{"compound": "ZnCrTa2", "space_group": "#123", "method": "r2SCAN", "compression modulus [GPa]": 198}
{"compound": "Ba4AsTe3", "space_group": "#221", "system": "lattice parameters set to Ba4AsSe3 values", "method": "r2SCAN", "compression modulus [GPa]": 56}
{"compound": "TiTe3", "space_group": "#123", "system": "lattice parameters set to SnTe3 values", "method": "PBEsol", "compression modulus [GPa]": 33}
{"compound": "Zr2HfInN4", "space_group": "#10", "method": "SevenNet-l3i5 (machine-learned potential)", "compression modulus [GPa]": 216}
{"compound": "fluorite-type Al2Au", "method": "PET-OMAD-S (machine-learned potential)", "compression modulus [GPa]": 102}
{"compound": "BiLu5Se4", "space_group": "#71", "system": "lattice parameters set to Sc5BiSe4 values", "method": "PET-OMat-S (machine-learned potential)", "compression modulus [GPa]": 106}
{"compound": "OsZr2Si2", "space_group": "#12", "system": "lattice parameters set to Zr2FeSi2 values", "method": "PBEsol", "compression modulus [GPa]": 234}
{"compound": "Pd2CoMo", "space_group": "#123", "method": "EAM (force field)", "compression modulus [GPa]": 170}
{"compound": "MgLa4Sr", "space_group": "#123", "method": "MACE-MPA-0 (machine-learned potential)", "compression modulus [GPa]": 27}
{"compound": "InScN2", "space_group": "P-3m1", "method": "r2SCAN", "compression modulus [GPa]": 160}
{"compound": "Ga6N3PAs2", "space_group": "#156", "method": "PET-OMAD-S (machine-learned potential)", "compression modulus [GPa]": 98}
{"compound": "Mn5Co", "space_group": "P-62m", "method": "MEAM (force field)", "compression modulus [GPa]": 148}
{"compound": "AlRuTi4C2", "space_group": "#187", "method": "PET-OMat-S (machine-learned potential)", "compression modulus [GPa]": 161}
{"compound": "Rh3ReAs4", "space_group": "Pm", "method": "PBEsol", "compression modulus [GPa]": 187}
{"compound": "YLuIn2Al4", "space_group": "P4/mmm", "method": "HSE06", "compression modulus [GPa]": 72}
{"compound": "Cd4SnSTe4", "space_group": "R-3m", "method": "PET-OMAD-S (machine-learned potential)", "compression modulus [GPa]": 55}
{"compound": "TiTa2SnC4", "space_group": "R3m", "method": "PET-OMAD-S (machine-learned potential)", "compression modulus [GPa]": 243}
{"compound": "AgNi4Se8", "space_group": "#216", "method": "PET-OMat-S (machine-learned potential)", "compression modulus [GPa]": 58}
{"compound": "Fe7Co", "space_group": "I4/mmm", "method": "PBEsol", "compression modulus [GPa]": 205}
{"compound": "LaAg2Al2", "space_group": "I4/mmm", "method": "PET-MAD-S 1.6 (machine-learned potential)", "remark": "doubtful: it relaxed to a cell whose proportions differ from the given one's by over 8%", "compression modulus [GPa]": 76}
{"compound": "Cu3Pd5", "space_group": "#123", "system": "lattice parameters set to Au5Cu3 values", "method": "PBEsol", "compression modulus [GPa]": 103}
{"compound": "SnGa2Rh2", "space_group": "#164", "method": "HSE06", "compression modulus [GPa]": 150}
{"compound": "CoLi7", "space_group": "Fm-3m", "method": "PBEsol", "remark": "not the ground state", "compression modulus [GPa]": 20}
{"compound": "Hf3In2YC5N", "space_group": "#1", "method": "PET-OMAD-S (machine-learned potential)", "compression modulus [GPa]": 165}